Computed values

With DFT-r2SCAN, we obtain for an O atom (bonded to 3 Ga; 2.83 Å from the defect) at an O vacancy holding one H (charge -1; as H on metal; the missing O was bonded to 3 Ga; nearest metals Ga at 1.3 Å, Ga at 1.6 Å, Ga at 2.6 Å, Ga at 3.5 Å and Ga at 3.5 Å) in amorphous Ga2O3 (a-Ga2O3) (remark: such values missed their lab check; a learned potential made the glass; metals trap two of the electrons, and in HSE06 such forms are almost never as stable as charge +1) a NQCC C_Q for ¹⁷O of 5.40 MHz and an asymmetry parameter η of the electric field gradient tensor of 0.23.

With DFT-r2SCAN, we obtain for an O atom (bonded to 2 In and 1 Ga at 1.85 to 2.26 Å) in amorphous In-Ga-Zn oxide (In:Ga:Zn = 1:2:1) (defect-free, quenched sample 2) (remark: such values missed their lab check; a learned potential made the glass) a NQCC C_Q for ¹⁷O of 3.56 MHz and an asymmetry parameter η of the electric field gradient tensor of 0.23.

With DFT-r2SCAN, we obtain for an O atom (bonded to 1 In, 1 Ga and 2 Zn at 1.97 to 2.25 Å) in In-Ga-Zn oxide (amorphous, 2:1:1 metal atomic ratio) (quenched sample no. 7, free of defects) (remark: such values missed their lab check; a learned potential made the glass; the sign means little, as η is near 1) a NQCC C_Q for ¹⁷O of -2.34 MHz and an asymmetry parameter η of the electric field gradient tensor of 0.92.

With HSE06 on r²SCAN geometries, we obtain for an O atom (bonded to 2 In and 2 Ga; 3.03 Å from the defect) at an O vacancy (charge +2; the missing O was bonded to 1 In and 2 Ga; nearest metals Ga at 2.1 Å, In at 2.4 Å, Ga at 2.6 Å, In at 3.3 Å and In at 3.3 Å) in amorphous InGaO_x (In/Ga = 2/1) (remark: such values missed their lab check; a learned potential made the glass) a NQCC C_Q for ¹⁷O of 2.06 MHz.

With LAK on r²SCAN geometries, we obtain for an O atom (bonded to 3 In at 2.08 to 2.15 Å) in In-Ga-Zn oxide (amorphous, 4:2:3 metal atomic ratio) (quenched sample no. 2, free of defects) (remark: such values missed their lab check; a learned potential made the glass) a NQCC C_Q for ¹⁷O of 4.89 MHz.

With DFT-r2SCAN, we obtain for an O atom (bonded to 2 In and 1 Ga; to 2 In, 1 Ga and 1 Zn without the defect; 2.64 Å from the defect) at an O vacancy holding one H (charge -1; as H on metal; the missing O was bonded to 1 In, 1 Ga and 1 Zn; nearest metals Zn at 1.6 Å, In at 2.0 Å, Ga at 2.5 Å, Zn at 3.1 Å and Zn at 3.5 Å) in InGaZnO4 (amorphous, quench rate = 270 K/ps) (remark: such values missed their lab check; a learned potential made the glass; it may ionize in a larger cell; metals trap two of the electrons, and in HSE06 such forms are almost never as stable as charge +1; includes a lasting rearrangement of the glass) a NQCC C_Q for ¹⁷O of -2.69 MHz and an asymmetry parameter η of the electric field gradient tensor of 0.80.

Calculations on an O atom (bonded to 1 In and 3 Zn at 1.92 to 2.14 Å) in In-Ga-Zn oxide (amorphous, 5:1:6 metal atomic ratio) (quenched sample no. 2, free of defects) with HSE06 on r²SCAN geometries (remark: such values missed their lab check; a learned potential made the glass) yield a NQCC C_Q for ¹⁷O of -3.45 MHz.

Calculations on an O atom (bonded to 3 In; 3.89 Å from the defect) at interstitial H (charge -1; as a hydroxyl; nearest metals Zn at 2.5 Å, In at 2.6 Å, In at 2.7 Å, In at 3.4 Å and In at 3.6 Å) in In-Ga-Zn oxide (amorphous, 10:1:1 metal atomic ratio) with LAK on r²SCAN geometries (remark: such values missed their lab check; a learned potential made the glass; it may ionize in a larger cell; metals trap two of the electrons, and in HSE06 such forms are almost never as stable as charge +1; includes a lasting rearrangement of the glass) yield a NQCC C_Q for ¹⁷O of 5.06 MHz.

Calculations on an O atom (bonded to 2 Ga and 1 Zn at 1.83 to 2.03 Å) in amorphous GaZnO_x (Ga/Zn = 1/1) (quenched sample no. 2, free of defects) with HSE06 on r²SCAN geometries (remark: such values missed their lab check; a learned potential made the glass; the sign means little, as η is near 1) yield a NQCC C_Q for ¹⁷O of 4.81 MHz.

With LAK on r²SCAN geometries, we obtain for an O atom (neighbours Ga at 1.98 Å (which has 4 O), In at 2.13 Å (5 O), In at 2.24 Å (6 O), In at 2.25 Å (6 O); 2.62 Å from the defect) at an O vacancy holding two H (charge 0; as two H on metals; the missing O was bonded to 2 In and 2 Ga; nearest metals Ga at 2.1 Å, In at 2.1 Å, Ga at 2.2 Å, In at 2.5 Å and Ga at 3.3 Å) in amorphous In-Ga oxide (In:Ga = 3:1) (remark: such values missed their lab check; a learned potential made the glass) a NQCC C_Q for ¹⁷O of 2.14 MHz and an asymmetry parameter η of the electric field gradient tensor of 0.33.

With LAK on r²SCAN geometries, we obtain for an O atom (bonded to 1 In, 1 Ga and 1 Zn; 1.83 Å from the defect) at interstitial H (charge -1; as a hydroxyl; nearest metals Ga at 2.5 Å, Zn at 2.5 Å, Ga at 2.6 Å, In at 3.0 Å and Zn at 3.4 Å) in In-Ga-Zn oxide (amorphous, 1:3:2 metal atomic ratio) (remark: such values missed their lab check; a learned potential made the glass; metals trap two of the electrons, and in HSE06 such forms are almost never as stable as charge +1) a NQCC C_Q for ¹⁷O of 3.56 MHz.

Calculations on an O atom (bonded to 1 In and 3 Zn at 2.00 to 2.09 Å) in amorphous In-Ga-Zn oxide (In:Ga:Zn = 2:1:2) (defect-free, quenched sample 3) with r²SCAN with semicore states (remark: such values missed their lab check; a learned potential made the glass) yield a NQCC C_Q for ¹⁷O of 1.47 MHz.

With HSE06 on r²SCAN geometries, we obtain for an O atom (bonded to 1 Ga and 2 Zn; to 1 In, 1 Ga and 2 Zn without the defect; 2.65 Å from the defect) at interstitial H (charge -1; as a hydroxyl; nearest metals Zn at 2.4 Å, Zn at 2.4 Å, Zn at 2.6 Å, Zn at 2.7 Å and In at 2.7 Å) in In-Ga-Zn oxide (amorphous, 1:3:6 metal atomic ratio) (remark: such values missed their lab check; a learned potential made the glass; it may ionize in a larger cell; metals trap two of the electrons, and in HSE06 such forms are almost never as stable as charge +1) a NQCC C_Q for ¹⁷O of 3.27 MHz.

With DFT-r2SCAN, we obtain for an O atom (bonded to 2 In and 2 Zn at 1.98 to 2.21 Å) in In-Ga-Zn oxide (amorphous, 1:1:2 metal atomic ratio) (quenched sample no. 3, free of defects) (remark: such values missed their lab check; a learned potential made the glass) a NQCC C_Q for ¹⁷O of 2.30 MHz and an asymmetry parameter η of the electric field gradient tensor of 0.83.

Calculations on an O atom (bonded to 2 In and 2 Zn; 3.87 Å from the defect) at interstitial H (charge +1; as a hydroxyl; nearest metals Zn at 2.3 Å, Zn at 2.3 Å, Zn at 2.5 Å, Zn at 2.5 Å and In at 2.6 Å) in amorphous InZnO_x (In/Zn = 1/3) with LAK on r²SCAN geometries (remark: such values missed their lab check; a learned potential made the glass) yield a NQCC C_Q for ¹⁷O of 2.46 MHz.

Calculations on an O atom (bonded to 3 In and 1 Ga at 1.90 to 2.30 Å) in amorphous In-Ga-Zn oxide (In:Ga:Zn = 2:3:1) (defect-free, quenched sample 2) with r²SCAN with semicore states (remark: such values missed their lab check; a learned potential made the glass) yield a NQCC C_Q for ¹⁷O of -2.29 MHz.

With LAK on r²SCAN geometries, we obtain for an O atom (bonded to 2 In, 1 Ga and 1 Zn; 3.07 Å from the defect) at an O vacancy (charge +2; the missing O was bonded to 3 In; nearest metals In at 2.2 Å, In at 2.2 Å, In at 2.7 Å, In at 3.4 Å and In at 3.6 Å) in amorphous In-Ga-Zn oxide (In:Ga:Zn = 3:1:1) (remark: such values missed their lab check; a learned potential made the glass; includes a lasting rearrangement of the glass) a NQCC C_Q for ¹⁷O of -3.00 MHz.

Calculations on an O atom (bonded to 3 In at 2.06 to 2.10 Å) in In-Ga-Zn oxide (amorphous, 2:2:1 metal atomic ratio) (quenched sample no. 2, free of defects) with LAK on r²SCAN geometries (remark: such values missed their lab check; a learned potential made the glass) yield a NQCC C_Q for ¹⁷O of 4.92 MHz.

With LAK on r²SCAN geometries, we obtain for an O atom (neighbours Ga at 1.89 Å (which has 4 O), In at 2.14 Å (6 O), Ga at 2.18 Å (5 O), In at 2.37 Å (6 O); 2.63 Å from the defect) at interstitial H (charge -1; as H on metal; nearest metals Ga at 1.8 Å, In at 2.0 Å, In at 2.7 Å, In at 3.1 Å and In at 3.4 Å) in amorphous In-Ga oxide (In:Ga = 1:1) (remark: such values missed their lab check; a learned potential made the glass; usually not the lowest form at this charge; includes a lasting rearrangement of the glass) a NQCC C_Q for ¹⁷O of 1.69 MHz and an asymmetry parameter η of the electric field gradient tensor of 0.63.

Calculations on an O atom (bonded to 2 In and 2 Zn; 3.89 Å from the defect) at interstitial H (charge -1; as H on metal; nearest metals Ga at 1.8 Å, In at 1.8 Å, Zn at 2.9 Å, In at 3.0 Å and In at 3.3 Å) in amorphous In-Ga-Zn oxide (In:Ga:Zn = 3:1:2) with HSE06 on r²SCAN geometries (remark: such values missed their lab check; a learned potential made the glass; usually not the lowest form at this charge) yield a NQCC C_Q for ¹⁷O of 2.27 MHz.

With LAK on r²SCAN geometries, we obtain for an O atom (bonded to 1 Ga and 2 Zn at 1.83 to 1.94 Å) in amorphous Ga-Zn oxide (Ga:Zn = 1:5) (defect-free, quenched sample 2) (remark: such values missed their lab check; a learned potential made the glass) a NQCC C_Q for ¹⁷O of 4.51 MHz.

With LAK on r²SCAN geometries, we obtain for an O atom (bonded to 2 In and 2 Zn at 2.00 to 2.26 Å) in amorphous InZnO_x (In/Zn = 1/2) (quenched sample no. 2, free of defects) (remark: such values missed their lab check; a learned potential made the glass) a NQCC C_Q for ¹⁷O of 2.58 MHz.

With LAK on r²SCAN geometries, we obtain for an O atom (neighbours Ga at 1.96 Å (which has 4 O), In at 2.11 Å (5 O), In at 2.16 Å (5 O), In at 2.65 Å (6 O); 1.96 Å from the defect) at an O vacancy (charge +2; the missing O was bonded to 3 In and 1 Ga; nearest metals In at 2.2 Å, In at 2.3 Å, In at 2.4 Å, Ga at 2.4 Å and In at 3.1 Å) in In-Ga-Zn oxide (amorphous, 4:1:1 metal atomic ratio) (remark: such values missed their lab check; a learned potential made the glass) a NQCC C_Q for ¹⁷O of 3.22 MHz and an asymmetry parameter η of the electric field gradient tensor of 0.61.

With LAK on r²SCAN geometries, we obtain for an O atom (bonded to 1 Ga and 3 Zn at 1.87 to 2.06 Å) in In-Ga-Zn oxide (amorphous, 1:1:4 metal atomic ratio) (quenched sample no. 2, free of defects) (remark: such values missed their lab check; a learned potential made the glass) a NQCC C_Q for ¹⁷O of -2.70 MHz.

With DFT-r2SCAN, we obtain for an O atom (neighbours Ga at 1.87 Å (which has 4 O), Ga at 2.01 Å (5 O), Ga at 2.09 Å (5 O), In at 2.34 Å (6 O); 2.43 Å from the defect) at interstitial H (charge -1; as H on metal; nearest metals Ga at 1.7 Å, In at 2.3 Å, Ga at 2.5 Å, In at 2.8 Å and In at 3.1 Å) in amorphous InGaO_x (In/Ga = 1/5) (remark: such values missed their lab check; a learned potential made the glass; usually not the lowest form at this charge) a NQCC C_Q for ¹⁷O of -2.30 MHz and an asymmetry parameter η of the electric field gradient tensor of 0.19.

Calculations on an O atom (bonded to 2 Ga at 1.77 to 1.78 Å) in amorphous GaZnO_x (Ga/Zn = 5/1) (quenched sample no. 1, free of defects) with LAK on r²SCAN geometries (remark: such values missed their lab check; a learned potential made the glass) yield a NQCC C_Q for ¹⁷O of -4.45 MHz.

Calculations on an O atom (bonded to 4 In; 3.15 Å from the defect) at an O vacancy holding two H (charge 0; as two H on metals; the missing O was bonded to 3 In and 1 Zn; nearest metals In at 2.0 Å, In at 2.5 Å, Zn at 2.5 Å, In at 2.7 Å and In at 2.8 Å) in amorphous In-Ga-Zn oxide (In:Ga:Zn = 5:1:3) with LAK on r²SCAN geometries (remark: such values missed their lab check; a learned potential made the glass; includes a lasting rearrangement of the glass) yield a NQCC C_Q for ¹⁷O of 3.37 MHz.

Calculations on an O atom (bonded to 2 In and 2 Zn; 3.41 Å from the defect) at an O vacancy (charge +2; the missing O was bonded to 1 In and 3 Zn; nearest metals Zn at 2.0 Å, Zn at 2.0 Å, Zn at 2.3 Å, In at 2.7 Å and In at 3.3 Å) in amorphous InZnO_x (In/Zn = 2/1) with LAK on r²SCAN geometries (remark: such values missed their lab check; a learned potential made the glass) yield a NQCC C_Q for ¹⁷O of -0.76 MHz.